DFT results

SrScNi2Ga2 (#164); r2SCAN meta-GGA; elastic constant C33 100.2 GPa; elastic constant C44 17.48 GPa; Poisson's ratio (Hill average) 0.340; longitudinal speed of sound in a polycrystal 4.336 km/s; transverse speed of sound in a polycrystal 2.133 km/s; elastic Debye temperature 266.6 K
HfMn2Cu (P4/mmm); DFT (PBEsol); elastic constant C33 189.9 GPa; elastic constant C44 76.34 GPa; largest spin moment on one atom 2.412 μB
Rb5AuO2Se (#123); r2SCAN meta-GGA; elastic constant C33 61.65 GPa; elastic constant C44 6.99 GPa; Poisson's ratio (Hill average) 0.307; longitudinal speed of sound in a polycrystal 3.030 km/s; transverse speed of sound in a polycrystal 1.600 km/s; elastic Debye temperature 166.9 K
Ga2Al4Sb3As3 (P3m1); GAM; elastic constant C33 114.3 GPa; elastic constant C44 27.42 GPa; Poisson's ratio (Hill average) 0.222; Vickers hardness (empirical estimate) 5.070 GPa; longitudinal speed of sound in a polycrystal 4.728 km/s; transverse speed of sound in a polycrystal 2.826 km/s
YZn2Al (P63/mmc); r2SCAN meta-GGA; elastic constant C33 88.89 GPa; elastic constant C44 62.09 GPa; Poisson's ratio (Hill average) 0.252; longitudinal speed of sound in a polycrystal 5.066 km/s; transverse speed of sound in a polycrystal 2.917 km/s; elastic Debye temperature 362.4 K
PdCu5 (#189); DFT (PBEsol); elastic constant C33 286.2 GPa; elastic constant C44 44.75 GPa; Poisson's ratio (Hill average) 0.364; longitudinal speed of sound in a polycrystal 4.962 km/s; transverse speed of sound in a polycrystal 2.295 km/s; elastic Debye temperature 336.7 K
Sc2Rh4ZnSn (#166); DFT (PBEsol); elastic constant C33 302.2 GPa; elastic constant C44 73.98 GPa; Poisson's ratio (Hill average) 0.299; longitudinal speed of sound in a polycrystal 5.535 km/s; transverse speed of sound in a polycrystal 2.963 km/s; elastic Debye temperature 397.1 K
Ta2VMo5 (#139); DFT (PBEsol); elastic constant C33 439.1 GPa; elastic constant C44 88.01 GPa; Poisson's ratio (Hill average) 0.320; longitudinal speed of sound in a polycrystal 5.739 km/s; transverse speed of sound in a polycrystal 2.953 km/s; elastic Debye temperature 394.6 K
K2HfTaO6 (#123); DFT (PBEsol); elastic constant C33 391.1 GPa; elastic constant C44 72.34 GPa; Poisson's ratio (Hill average) 0.257; longitudinal speed of sound in a polycrystal 6.794 km/s; transverse speed of sound in a polycrystal 3.883 km/s; elastic Debye temperature 541.0 K
BaCaTe2 (#123), on the lattice of BaSrTe2; DFT-LDA; elastic constant C33 73.06 GPa; elastic constant C44 13.85 GPa; Poisson's ratio (Hill average) 0.236; longitudinal speed of sound in a polycrystal 3.457 km/s; transverse speed of sound in a polycrystal 2.032 km/s; elastic Debye temperature 199.5 K
Cr4Mn2CAs (P-3m1); DFT (PBEsol); elastic constant C33 419.8 GPa; elastic constant C44 39.12 GPa; Poisson's ratio (Hill average) 0.389; longitudinal speed of sound in a polycrystal 6.075 km/s; transverse speed of sound in a polycrystal 2.589 km/s; elastic Debye temperature 391.5 K
Ti8Ni3Ag (#123); r2SCAN meta-GGA; elastic constant C33 169.7 GPa; elastic constant C44 78.63 GPa; Poisson's ratio (Hill average) 0.317; longitudinal speed of sound in a polycrystal 6.013 km/s; transverse speed of sound in a polycrystal 3.114 km/s; elastic Debye temperature 419.7 K
NaScTe2 (P63/mmc); DFT (PBEsol); elastic constant C33 58.53 GPa; elastic constant C44 10.72 GPa; Poisson's ratio (Hill average) 0.296; longitudinal speed of sound in a polycrystal 3.498 km/s; transverse speed of sound in a polycrystal 1.882 km/s; elastic Debye temperature 204.8 K
stannic sulfide (SnS2) (#166); r2SCAN+rVV10; elastic constant C33 28.70 GPa; elastic constant C44 9.42 GPa; Poisson's ratio (Hill average) 0.237
LaKF4 (#123); r2SCAN meta-GGA; elastic constant C33 75.11 GPa; elastic constant C44 23.29 GPa; Poisson's ratio (Hill average) 0.286; longitudinal speed of sound in a polycrystal 4.911 km/s; transverse speed of sound in a polycrystal 2.686 km/s; elastic Debye temperature 346.5 K
NbAg4 (#87); DFT (PBEsol); elastic constant C33 174.3 GPa; elastic constant C44 56.02 GPa; Poisson's ratio (Hill average) 0.379; longitudinal speed of sound in a polycrystal 4.302 km/s; transverse speed of sound in a polycrystal 1.901 km/s; elastic Debye temperature 249.8 K
Sc3Ag2Cu (P-3m1); DFT (PBEsol); elastic constant C33 159.2 GPa; elastic constant C44 31.77 GPa; Poisson's ratio (Hill average) 0.336; longitudinal speed of sound in a polycrystal 4.754 km/s; transverse speed of sound in a polycrystal 2.362 km/s; elastic Debye temperature 298.6 K
TlRbLa2O4 (P-6m2); DFT (PBEsol); elastic constant C33 99.88 GPa; elastic constant C44 16.10 GPa; Poisson's ratio (Hill average) 0.332; longitudinal speed of sound in a polycrystal 4.042 km/s; transverse speed of sound in a polycrystal 2.026 km/s; elastic Debye temperature 253.7 K
Ba4Al (I4/m), on the lattice of Ba4Ga; DFT (PBEsol); elastic constant C33 32.34 GPa; elastic constant C44 11.96 GPa; Poisson's ratio (Hill average) 0.224; longitudinal speed of sound in a polycrystal 2.407 km/s; transverse speed of sound in a polycrystal 1.435 km/s; elastic Debye temperature 131.6 K
Ta4Ru2NiAl9 (#99); DFT (PBEsol); elastic constant C33 202.7 GPa; elastic constant C44 88.95 GPa; Poisson's ratio (Hill average) 0.325; longitudinal speed of sound in a polycrystal 5.449 km/s; transverse speed of sound in a polycrystal 2.777 km/s; elastic Debye temperature 375.6 K
Mo3Pt2NiSi3 (#156); DFT (PBEsol); elastic constant C33 280.5 GPa; elastic constant C44 40.26 GPa; Poisson's ratio (Hill average) 0.434; longitudinal speed of sound in a polycrystal 4.870 km/s; transverse speed of sound in a polycrystal 1.667 km/s; elastic Debye temperature 223.9 K
Rb3K2LiP2 (R-3m); r2SCAN meta-GGA; elastic constant C33 40.49 GPa; elastic constant C44 4.27 GPa; Poisson's ratio (Hill average) 0.291; longitudinal speed of sound in a polycrystal 3.246 km/s; transverse speed of sound in a polycrystal 1.761 km/s; elastic Debye temperature 184.0 K
CsAgO (#139); r2SCAN meta-GGA; elastic constant C33 46.92 GPa; elastic constant C44 5.64 GPa; Poisson's ratio (Hill average) 0.335; longitudinal speed of sound in a polycrystal 2.663 km/s; transverse speed of sound in a polycrystal 1.328 km/s; elastic Debye temperature 147.6 K
Ba6MgAg (#139); HSE06 hybrid DFT; elastic constant C33 17.36 GPa; elastic constant C44 8.70 GPa; Poisson's ratio (Hill average) 0.217; longitudinal speed of sound in a polycrystal 2.386 km/s; transverse speed of sound in a polycrystal 1.435 km/s; elastic Debye temperature 125.7 K